Q: What does HSE06 give for tetragonal AgHg2BS4 (space group I-4, #82)?
A: The calculated Eg is 1.3 eV.

Q: What does r2SCAN+rVV10 give for tetragonal La2ZnSnBi3 (space group P-4m2, #115)?
A: The ρ_calc is 8.64 g/cc, the energy above the lowest-energy combination of other phases is 47 meV per atom, the cohesive energy (E_coh) is 3.73 eV/atom and the DOS at the Fermi level is 0.40 per eV per atom.

Q: What does r2SCAN give for rhombohedral AlSbO3 (space group R3m, #160)?
A: The ρ_calc is 5.74 g/cc, the energy above the lowest-energy combination of other phases is 139 meV per atom and the cohesive energy (E_coh) is 5.15 eV/atom.

Task: estimate the r2SCAN result for tetragonal Mg2MnIr5B2 (space group P4/mbm, #127).
Answer: shear modulus μ 117 GPa and Young's modulus (Y) 299 GPa

Task: estimate the r2SCAN result for tetragonal HfZn2Al (space group P4/mmm, #123).
Answer: shear modulus μ 80 GPa and Young's modulus (Y) 195 GPa

Q: What does r2SCAN give for a (112)-oriented orthorhombic Cu2HgGeTe2S2 surface (space group Fmm2, #42)?
A: The surface energy σ is 0.3 J m-2.

Task: estimate the the study of doping limits (r2SCAN+rVV10, against HSE06's band edges) result for CdZn4Se5 (space group I-4m2).
Answer: n-type doping limit below the conduction band minimum -0.10 eV, p-type doping limit above the VBM -0.41 eV and lesser of the p-type doping limit above EV and the n-type doping limit below EC -0.41 eV

Task: estimate the r2SCAN result for orthorhombic TaCoNi2 (space group Amm2, #38).
Answer: compression modulus 231 GPa